Calculated properties

interstitial H in amorphous In-Ga-Zn oxide (In:Ga:Zn = 1:3:6), mean over sites, Fermi level at the conduction band minimum, against ½H2 | r²SCAN (remark: a learned potential made the glass; not checked against measurements; some of its traps are shallow in r2SCAN, and may ionise in a larger cell) | defect formation energy, q = -1 0.61 eV
interstitial F in amorphous In-Ga-Zn oxide (In:Ga:Zn = 1:3:2), at a site where it rests at charge -1 as a fluoride ion, with F bonded to Zn at 1.97 Å, Zn at 2.03 Å, Zn at 2.15 Å, Fermi level at the conduction band minimum, against ½F2 | HISS (remark: a learned potential made the glass; not checked against measurements; one site in one model) | defect formation energy, q = -1 -3.74 eV
V_O defect in amorphous InGaZnO4 with a low density of 5.53 g/cm³, averaged over sites, EF = CBM, ½O2 reference | r²SCAN (remark: a learned potential made the glass; not checked against measurements; some of its traps are shallow in r2SCAN, and may ionise in a larger cell) | defect formation energy, q = 0 3.56 eV
AlFI adsorbed on Al/Co-terminated CoAl(110) | rev-vdW-DF2 (remark: this method missed its lab check; a bond is so stretched that an adsorbate may be little more than its pieces; some starts fell apart, so it may be short-lived) | reaction energy to form it from solid aluminum and gaseous HF, HI and H2 -4.80 eV